Within PET-OMat-S (machine-learned potential), TiNbN (P4/nmm) is found to have a volume of 13 Å³ per atom.
Within r²SCAN, Ba6GeO2Si (I-42m, tetragonal) (uniaxial strain ε = +3% along [110]) is found to have a lattice constant a of 7.652 Å, a lattice constant c of 10.71 Å, a density of 5.069 g/cm³, a mean distance to the nearest neighbour of 2.861 Å, a shortest distance from Ge to its first shell of neighbours of 3.427 Å and a longest distance from Ge to its first shell of neighbours of 3.826 Å.
PbSeTe3Zn3 (Amm2, orthorhombic) (with the lattice vectors of HgZn3SeTe3) was studied in r²SCAN, where its density of states within about 0.2 eV of the Fermi level equals 0.193 states/eV per atom.
SrMoO4 (I41/a) (at 16 GPa) was studied in DD-RSH-CAM, where its theoretical band gap equals 6.8 eV.
the copper tin oxide CuSn3O4 (P4mm, tetragonal) (under biaxial strain of -2% in the (001) plane) was studied in rev-vdW-DF2, where its volume equals 16 Å³ per atom.
Within HISS, Ag2F3 (R-3c) (started as R-3c) (remark: doubtful: the run may have ended in a false, metastable or unconverged electronic or spin state) is found to have a density of states within about 0.2 eV of the Fermi level of 0.298 states/eV per atom.
Within HSE, the silver aluminum titanium selenide AgAlTiSe4 (I-4, tetragonal) is found to have a theoretical smallest direct gap of 2.353 eV and a median energy of the optical transitions of 5.161 eV.
NdSF (P4/nmm) was studied in HSE, where its theoretical band gap equals 2.1 eV. In experiments on it, the optical gap is 2.6 eV (tetragonal, PbFCl type, diffuse reflectance).